Simulation summary

Compound & System & Functional & Remark & Result \\
\hline
cyclic surface species cyclo[CH$_{2}$CH$_{2}$CHCHCH$_{2}$CHCHCH] on the mixed aluminum/iridium-terminated IrAl(110) face & - & rev-vdW-DF2 & this method missed its lab check & E$_{f}$ (vs. CH$_{4}$(g), H$_{2}$(g)) 6.94 eV \\
Ni(CH$_{2}$CHCH$_{2}$)(CH$_{2}$CCH$_{2}$) adsorbed on Ni-terminated δ-Ni$_{2}$Si(100) (axes b < a < c) & - & rev-vdW-DF2 & this method missed its lab check & formation energy w.r.t. Ni(s) + CH$_{4}$(g) + H$_{2}$(g) 4.92 eV \\
NH2NH adsorbed on Ir(111) precovered with 1.2 (MeCp) per nm² & 1.61 nm² cell & RPBE//rev-vdW-DF2 & the same calculation in rev-vdW-DF2 missed its lab check on clean surfaces & E$_{f}$ (vs. NH$_{3}$(g), H$_{2}$(g)) 1.76 eV \\
Mo((CH3)3CN)(N(CH3)2)2 adsorbed on Si-terminated Mo3Si(110) & - & RPBE//rev-vdW-DF2 & the same calculation in rev-vdW-DF2 missed its lab check & E$_{form}$ using solid Mo and CH$_{4}$, NH$_{3}$ and H$_{2}$ gases as references 8.60 eV \\
CH3CH2CH2CH adsorbed on Mo(110) & - & r²SCAN+rVV10//rev-vdW-DF2 & the same calculation in rev-vdW-DF2 missed its lab check & E$_{f}$ (vs. CH$_{4}$(g), H$_{2}$(g)) 1.90 eV \\
an interstitial N2 molecule in amorphous In-Ga-Zn oxide (In:Ga:Zn = 10:1:1) & at a site beside a void where it rests at charge 0 as an N2 molecule, with N bonded to Zn at 2.26 Å, and N bonded to no metal, Fermi level at the conduction band minimum, against N2 gas & HISS & a learned potential made the glass; not checked against measurements; without dispersion; one site in one model & formation energy in charge state 0 0.64 eV \\
one N atom replacing one O atom in amorphous In-Ga oxide (In:Ga atomic ratio 3:1) & O site, originally CN = 4 with r(O–Ga) = 1.84, 1.98 Å and r(O–In) = 2.24, 2.43 Å, E$_{C}$ − E$_{F}$ = 0, w.r.t. ½N$_{2}$ and ½O$_{2}$ & HISS & a learned potential made the glass; not checked against measurements, and a related check on crystals missed; one site in one model & formation energy in charge state +1 5.27 eV; formation energy in charge state -1 3.89 eV \\
CH$_{2}$N on Ni(111) & - & r²SCAN+rVV10//rev-vdW-DF2 & the same calculation in rev-vdW-DF2 missed its lab check & formation energy taking CH$_{4}$(g), NH$_{3}$(g) and H$_{2}$(g) as reference states 1.19 eV \\
a-InGaZnO$_{4}$ (cooled at 270 K/ps) with interstitial O & at a site where it rests at charge 0 as a peroxide ion, with O bonded to Ga at 1.90 Å, Ga at 2.04 Å, and O bonded to In at 2.31 Å, Zn at 2.31 Å, In at 2.63 Å, Fermi level at the conduction band minimum, against ½O2 & r²SCAN & a learned potential made the glass; not checked against measurements, and a related check on crystals missed; a single hole may be bound too weakly; one site in one model & formation energy in charge state -1 0.07 eV \\
amorphous indium gallium oxide (In:Ga = 1:1 in atomic ratio) with interstitial chlorine & average over sites, Fermi energy at the conduction band bottom, with respect to ½Cl$_{2}$ & HSE & a learned potential made the glass; not checked against measurements & formation energy in charge state -1 -0.34 eV \\
Al(CH$_{3}$CH(CH$_{2}$)CH$_{3}$)Cl fragment adsorbed on the aluminum-terminated (100) surface of RuAl & - & RPBE//rev-vdW-DF2 & the same calculation in rev-vdW-DF2 missed its lab check & E$_{form}$ using solid Al and CH$_{4}$, HCl and H$_{2}$ gases as references 1.88 eV \\
Ru(CH$_{3}$)(CO) on Ru(0001) & - & r²SCAN+rVV10//rev-vdW-DF2 & the same calculation in rev-vdW-DF2 missed its lab check; some starts fell apart, so it may be short-lived & E$_{form}$ using solid Ru and CH$_{4}$, H$_{2}$O and H$_{2}$ gases as references 2.36 eV \\
interstitial H in amorphous In-Ga-Zn oxide (In:Ga:Zn = 1:2:1) & mean over 4 sites with 1 In + 1 Zn around the site, Fermi level at the conduction band minimum, against ½H2 & HSE & a learned potential made the glass; not checked against measurements & formation energy in charge state -1 (hydride configurations only for charge -1) 1.15 eV \\
MoO(OH) on the Mo/Si-terminated (110) surface of tetragonal MoSi$_{2}$ & - & r²SCAN+rVV10//rev-vdW-DF2 & the same calculation in rev-vdW-DF2 missed its lab check & formation energy w.r.t. Mo(s) + H$_{2}$O(g) + H$_{2}$(g) -1.34 eV \\
CH(ads) on CHC-precovered Rh(111) with a CHC areal density of 4.0 × 10^14 cm⁻² & 1.01 nm² of surface per periodic cell & RPBE//rev-vdW-DF2 & the same calculation in rev-vdW-DF2 missed its lab check on clean surfaces; the surface itself rearranges & E$_{f}$ (vs. CH$_{4}$(g), H$_{2}$(g)) 1.00 eV; ΔE$_{ads}$ relative to the clean surface (positive = weaker adsorption) -0.02 eV \\
SiI3 adsorbed on Co/Si-terminated CoSi2(110) & - & r²SCAN+rVV10//rev-vdW-DF2 & the same calculation in rev-vdW-DF2 missed its lab check; some starts fell apart, so it may be short-lived & formation energy taking HI(g), SiH$_{4}$(g) and H$_{2}$(g) as reference states -4.12 eV \\
ring-closed CCCHCHCH adsorbed on the aluminum-terminated (110) face of Al$_{3}$Ti & - & optB88-vdW//rev-vdW-DF2 & the same calculation in rev-vdW-DF2 missed its lab check & E$_{f}$ (vs. CH$_{4}$(g), H$_{2}$(g)) 5.79 eV \\
CH3CC adsorbed on Co(0001) & - & r²SCAN+rVV10//rev-vdW-DF2 & the same calculation in rev-vdW-DF2 missed its lab check & E$_{f}$ (vs. CH$_{4}$(g), H$_{2}$(g)) 3.25 eV \\
SiClN(C(CH3)(NCH3))(CH3) adsorbed on Si-terminated IrSi(011) (axes b < a < c) & - & r²SCAN+rVV10//rev-vdW-DF2 & the same calculation in rev-vdW-DF2 missed its lab check & formation energy relative to CH$_{4}$(g), NH$_{3}$(g), SiH$_{4}$(g), HCl(g) and H$_{2}$(g) 0.23 eV \\
F occupying the oxygen site in amorphous 2:3:1 In-Ga-Zn oxide & at an O site with original bond lengths of 1.84 and 1.87 Å (Ga–O) and 2.07 Å (In–O), E$_{F}$ at the CBM, relative to ½F$_{2}$ and ½O$_{2}$ & HSE & a learned potential made the glass; not checked against measurements; one site in one model & formation energy in charge state +1 -0.35 eV \\
CH2 adsorbed on Co/Si-terminated CoSi(100) precovered with 9.4 SiCl per nm² & 1.17 nm² cell & optB88-vdW//rev-vdW-DF2 & the same calculation in rev-vdW-DF2 missed its lab check on clean surfaces; the layer rearranges into a higher form than its reference, and a lower one may exist & E$_{f}$ (vs. CH$_{4}$(g), H$_{2}$(g)) 1.40 eV; ΔE$_{ads}$ relative to the clean surface (positive = weaker adsorption) 0.57 eV \\
Cp adsorbed on Si/Ti-terminated C54-TiSi2(131) (axes a < b < c) & - & rev-vdW-DF2 & this method missed its lab check & E$_{f}$ (vs. CH$_{4}$(g), H$_{2}$(g)) 3.81 eV \\
an O vacancy near the interface of nitrided SiO2 on the polar faces of 4H-SiC & 0.6 Å into the amorphous SiO2 from interface 2, the C face, (000-1), of 4H-SiC against nitrided SiO2, at a site bonded to 1 C + 1 Si, Fermi level at the VBM of 4H-SiC, against O2 molecules & HSE & one site in one model; not checked against measurements & defect formation energy in charge state 0 2.34 eV; defect formation energy in charge state -1 7.53 eV; defect formation energy in charge state -2 11.17 eV \\
self-trapped holes (a peroxide at charge +2) in amorphous In-Ga-Zn oxide (In:Ga:Zn = 3:1:2) & on atoms within a few Å of an O site at the top of the valence band, originally bonded to Zn at 1.86 Å, Zn at 1.92 Å, Zn at 1.96 Å, Fermi level at the conduction band minimum, against the perfect film & DD-PBE0 & a learned potential made the glass; not checked against measurements, and a related check on crystals missed; one site in one model & formation energy in charge state +2 3.20 eV \\